DFT results

r2SCAN meta-GGA gives Li5ScF8 (P4332) a magnetic moment of 0.0 μB/atom. r2SCAN+rVV10 predicts that Mg6AsPN2 (I-42m) has a calculated density of 3.19 g/cc, an energy above the convex hull of competing phases of 2 meV atom⁻¹ and an energy of cohesion of 3.63 eV/atom. r2SCAN meta-GGA predicts that Ti7O13 (C2/m, #12) has a ΔE_f of -3.3 eV/atom. Measurements on Ti7O13 (P-1) find a formation enthalpy of -6178 kJ/mol (298 K). r2SCAN meta-GGA gives Mn3Ga2Al (Cmmm, #65) a calculated density of 6.52 g/cc, an energy above the convex hull of competing phases of -1 meV atom⁻¹, an energy of cohesion of 3.43 eV/atom and a density of states at the Fermi level of 0.34 per eV per atom. HSE06 hybrid DFT predicts that K2SrO2 (Pbcn, #60) has a calculated minimum direct energy gap of 3.25 eV. HSE06 (on a learned potential's structures, which DFT didn't relax again where its forces were small, with any size correction from that potential's own relaxations, and in HSE06's lattice) gives Li3N (P63/m) (ion: Li, by: vacancy, directions: 3) a V_Li diffusion barrier E_mig for transport in all three directions at the HSE06 level of 0.33 eV. r2SCAN meta-GGA gives the neutral V_Bi defect in NaBiS2 (C2/c, #15) a vacancy-induced change in total magnetic moment of 0.97 μ_B. r2SCAN+U predicts that Ba16SrCu8Te7O48 (P4/mmm) (remark: the magnetic order is undecided) has a magnetic moment of 0.0 μB/atom.